Computed values

the aqueous cleavage of the Si-N bond of SiF3-NHSiH3 (a cluster model of silicon nitride) by water (helped by H2SO4), 3 further explicit waters, etchant at 1 mol/L, its parts already together, associative path | r²SCAN-D4/SMD//B3LYP-D4 (remark: this method missed its lab check; no saddle was found, so a constrained structure stands in for it) | ΔG of TS5 (Si–N cleavage) vs. separated reactants at 25 °C: 10.4 kJ/mol